When the gas-phase dissociative ionization e⁻ + SnH3(NHMe) → SnH2(NHMe)⁺ + H + 2 e⁻ is calculated with ωB97M-V//ωB97X-D3(BJ) (remark: not checked against measurements), the thermodynamic energy threshold E_thr at 0 K is 9.78 eV. We ran r2SCAN+rVV10 on the reaction SiH4(g) → SiH3* + H* (dissociative adsorption) at the two atoms of one dimer (bare Si and bare Si) on clean Si(001)-2×1, with one As atom just under the site (2.36 nm² cell) (remark: not checked against measurements) and found that its pre-reaction adsorption energy, negative when bound is -0.38 eV and its reaction energy from separated reactants to product is -2.08 eV. We ran scalar-relativistic r2SCAN on a free pair of neutral manganese and gold atoms (different orbitals for different spins, lowest state found) and found that its ⟨S**2⟩ at r = 1.3 Å is 6.01, its ⟨S**2⟩ at r = 1.4 Å is 6.02, its ⟨S**2⟩ at r = 1.5 Å is 6.02, its ⟨S**2⟩ at r = 1.6 Å is 12.02, its ⟨S**2⟩ at r = 1.8 Å is 12.03 and its ⟨S**2⟩ at r = 2 Å is 12.02. We ran r2SCAN+rVV10 on an unsupported 4-cation-layer HfO2 (111) slab cleaved from the cubic Fm-3m phase (clean slab with symmetry constraints) (remark: not checked against measurements; keeps its phase only while its symmetry is held) and found that its mean cation Bader charge Q_B in cation layer 1 from the surface, averaged over the upper and lower faces is 2.68 e and its mean cation Bader charge Q_B in cation layer 2 from the surface, averaged over the upper and lower faces is 2.70 e. When the reaction N-H* + BCl3 → N-BCl2* + HCl (first ligand exchange) on β-Si3N4(0001) bearing 6.0 NH2 groups and 6.0 NH groups per nm² (periodic surface cell, 1.50 nm²) is calculated with RPBE//r2SCAN+rVV10 (remark: r2SCAN+rVV10 missed its lab check on barriers; the saddle may be that of another motion), the activation energy from the adsorbed state is 0.73 eV, the apparent activation energy (TS relative to the separated reactants) is 0.15 eV and the E_a,rev (from adsorbed products) is 0.22 eV. We ran LAK on r2SCAN geometries on a hydroxyl's O at interstitial H (charge +1) in amorphous 10:1:1 indium-gallium-zinc oxide (remark: such values missed their lab check; a learned potential made the glass; some sites aren't minima in HSE06; some sites include a lasting rearrangement of the glass) and found that its size of the quadrupole coupling C_Q of ¹⁷O (mean over the 7 sites where it's bonded to 3 In) is 5.49 MHz. When the reaction of the OH⁻ anion with TaO(OH)2–OTaO(OH)2 (model compound for Ta2O5) that cleaves the Ta–O linkage in water (hydrolysis in 1 M etchant with 3 extra explicit solvent waters) is calculated with ωB97M-V/C-PCM//B3LYP-D4 (remark: this method missed its lab check; includes the metal's uptake of water; the metal may hold too few waters; forms with a further bridge, which can be much lower, were left out), the Gibbs free energy of the reactant complex relative to the separated reactants at 25 °C is -175.0 kJ mol⁻¹, the free energy change from the separate reactants to the Ta-O bond-breaking transition state at 25 °C is -82.8 kJ mol⁻¹ and the relative Gibbs energy of the post-reaction complex (25 °C, separated reactants as zero) is -76.8 kJ mol⁻¹. We ran r2SCAN+rVV10 on H2S adsorbed on Cu(100), with half a layer of Cl in fourfold hollows (c(2×2)) (not dissociated, surface concentration 0.99E14 cm-2) and found that its net QTAIM charge of the adsorbate is 0.02 e and its work function change upon adsorption is 0.02 eV.